DFT results

Within HSE, C3 Co2 N6 (R-3c, #167) is found to have a calculated E_g (direct) of 2.61 eV.